Compound & Case & Theory & Remark & Lower transverse-mode frequency of oxygen in the rigid-lattice approximation [cm-1] & Higher frequency of the two O modes orthogonal to the reaction coordinate in a rigid host [cm-1] \\
\hline
O/Cu(111) penetration TS & most weakly bound O adatom at a coverage of 5.9 atoms/nm² (3 per cell), the rest remaining adsorbed, between its most stable surface site and its most stable subsurface site within 2.15 Å of the surface & rev-vdW-DF2 & rough, as the saddle is mainly a motion of other atoms; the saddle leads to a state with another adatom moved & 297 & 348 \\